crystal & space group & method & result \\
\hline
Zn2Mn3O8 & P4332 & r2SCAN+U & formation energy from the elements -1.82 eV atom⁻¹ \\
ScPtSi & P-62m & DFT (r2SCAN) & shear modulus 90 GPa; E 228 GPa \\